Computed values

Within PET-MAD-S 1.6 (machine-learned potential), TiAlCN in R3m, rhombohedral is found to have a formation energy per atom of -1.0 eV atom⁻¹. Ni3CoGe2Si2 in P4mm, tetragonal was studied in PBE+rVV10L (remark: doubtful: it includes the strain energy of another functional's geometry), where its formation energy per atom equals -0.3 eV atom⁻¹. Within revTPSS, C2Ge5Si5 in P3m1 (remark: doubtful: it includes the strain energy of another functional's geometry) is found to have a formation energy per atom of 0.4 eV atom⁻¹. Within PBE+U, sodium lithium iron fluoride (NaLiFeF5) in P-1, triclinic is found to have a formation energy per atom of -2.9 eV atom⁻¹. Within LDA, niobium molybdenum oxide (Nb2Mo2O11) in R-3m, rhombohedral (remark: doubtful: it includes the strain energy of another functional's geometry) is found to have a formation energy per atom of -2.6 eV atom⁻¹. Within PBEsol, CuCaP in P-62m is found to have a formation energy per atom of -0.8 eV atom⁻¹. Within PET-MAD-S 1.6 (machine-learned potential), titanium tungsten nitride (TiWN2) in P3m1, trigonal is found to have a formation energy per atom of -1.1 eV atom⁻¹. Within PBEsol, Ta2Si6CGe7 in P3m1, trigonal is found to have a formation energy per atom of 0.5 eV atom⁻¹. Within PBE, SnSi6Ge7 in R3m (remark: doubtful: it includes the strain energy of another functional's geometry) is found to have a formation energy per atom of 0.1 eV atom⁻¹. Within PBEsol, Cs2SnF6 in Fm-3m is found to have a formation energy per atom of -2.8 eV atom⁻¹. zirconium rhodium aluminum arsenide (Zr2Rh4AlAs) in R-3m, rhombohedral was studied in rVV10, where its formation energy per atom equals -0.7 eV atom⁻¹. GaLiSTe in Aem2, orthorhombic was studied in PBE, where its formation energy per atom equals -0.8 eV atom⁻¹. Within LDA, Pb4SnS2Te3 in C2/m (remark: doubtful: it includes the strain energy of another functional's geometry) is found to have a formation energy per atom of -0.4 eV atom⁻¹. Within WC, vanadium platinum sulfide (VPtS4) in P2/m, monoclinic (remark: doubtful: it includes the strain energy of another functional's geometry) is found to have a formation energy per atom of -0.6 eV atom⁻¹. Experiment gives TiC (NaCl type, Fm-3m) a formation enthalpy of -185 kJ/mol (298 K). Within LDA, TiC (titanium monocarbide) in P3m1, trigonal (remark: doubtful: it includes the strain energy of another functional's geometry) is found to have a formation energy per atom of 0.2 eV atom⁻¹. Within optB88-vdW, PbSiCSn in P3m1 (remark: doubtful: it includes the strain energy of another functional's geometry) is found to have a formation energy per atom of 0.5 eV atom⁻¹.